Formula & Symmetry & Case & Theory & Remark & Result \\
\hline
galena (PbS) & - & sodium interstitial, in the growth that favours it most, with chemical potentials relative to the elements of -1.24 eV for Na & r2SCAN+rVV10 with HSE06 band edges & a lower state may be missing; not checked against measurements & formation energy with Fermi level at valence band top (charge +1) 0.65 eV; formation energy with Fermi level in mid gap 1.05 eV \\
InAl3As4 & P-43m & zirconium substitutional on indium, an ordered alloy, in the growth that favours it most, with chemical potentials relative to the elements of -1.89 eV for Zr and 0 eV for In & r2SCAN with HSE06 band edges & not checked against measurements & formation energy with Fermi level at valence band top (charge +1) 1.06 eV; formation energy with Fermi level at valence band top (charge -1) 4.68 eV; formation energy with Fermi level at valence band top (charge -2) 7.32 eV; formation energy with Fermi level in mid gap 2.13 eV \\
Al2SbAs & P-4m2 & S on Sb's site, an ordered alloy, in the growth that favours it most, with chemical potentials relative to the elements of -2.1 eV for S and -0.48 eV for Sb & r2SCAN+rVV10 with HSE06 band edges + a hydrogenic model with r2SCAN's band mass & not checked against measurements & formation energy with Fermi level at valence band top (charge 0) 1.06 eV \\
rhombohedral YOF & R-3m & cobalt substitutional on yttrium, in the growth that favours it most, with chemical potentials relative to the elements of -1.77 eV for Co and -8.27 eV for Y & r2SCAN with HSE06 band edges & not checked against measurements & formation energy with Fermi level at valence band top (charge +1) 0.21 eV; formation energy with Fermi level at valence band top (charge 0) 1.81 eV; formation energy with Fermi level at valence band top (charge -1) 4.62 eV; formation energy with Fermi level at valence band top (charge -2) 9.75 eV; formation energy with Fermi level at valence band top (charge -3) 15.93 eV; formation energy with Fermi level in mid gap 1.30 eV \\